Simulation summary

AlGa₂N₂P (Imm2), (100) face, 8.5 Å thick film by GAM -> ionization potential 5.3 eV